Computed values

[DFT (PBEsol)] ordered Zr0.5Ti0.5O2, (110) thin film, ~7 Å thick ({100} of the parent tetragonal lattice): ionization potential = 7.5 eV